Simulation summary

Crystal, System, Functional, Remark, Result
bare TiN(100), "tetrakis(dimethylamido)hafnium adsorbed on a full inhibitor layer of butanethiol (bound by BuSH → C4H9S* + ½ H2; 5.6 per nm²), less one molecule per cell,, 1.78 nm² cell", r2SCAN+rVV10, its electronic state is in doubt; the reference layer relaxed to a lower form, shortest distance from the molecule's N to an inhibitor's H 2.58 Å; height of the precursor's Hf above the undisturbed layer's top heavy atom 3.2 Å; net Bader charge of the adsorbed molecule 0.02 e
clean Ru(0001) surface, "tetrakis(dimethylamido)hafnium adsorbed on a full inhibitor layer of benzotriazole (bound by benzotriazole → C6H5N3*; 1.9 per nm²), 1.57 nm² of surface per supercell", r2SCAN+rVV10, -, shortest distance from the molecule's N to an inhibitor's H 2.12 Å; shortest distance from the molecule's N to the surface's Ru 2.18 Å; shortest distance from the molecule's Hf to an inhibitor's N 2.31 Å; height of the precursor's Hf above the undisturbed layer's top heavy atom 0.2 Å; net Bader charge of the adsorbed molecule 0.15 e
amorphous HfO₂ with 6.7 OH per 100 Å² of surface, "tetrakis(dimethylamido)hafnium adsorbed on a full inhibitor layer of methanesulfonic acid (bound by MeSO3H + OH* → CH3SO3* + H2O; 4.2 per nm²), less one molecule per cell,, 1.19 nm² of surface per supercell", r2SCAN+rVV10, one patch of a glass that a learned potential made; the reference layer relaxed to a lower form, shortest distance from the molecule's N to an inhibitor's H 2.32 Å; height of the precursor's Hf above the undisturbed layer's top heavy atom 1.6 Å; net Bader charge of the adsorbed molecule 0.04 e
clean W(110) surface, "tetrakis(dimethylamido)hafnium adsorbed on a full inhibitor layer of N,N-dimethylaniline (bound by PhNMe2 → C8H10N* + ½ H2; 2.0 per nm²), 1.48 nm² of surface per supercell", r2SCAN+rVV10, -, shortest distance from the molecule's N to an inhibitor's H 2.59 Å; height of the precursor's Hf above the undisturbed layer's top heavy atom 3.0 Å; net Bader charge of the adsorbed molecule -0.01 e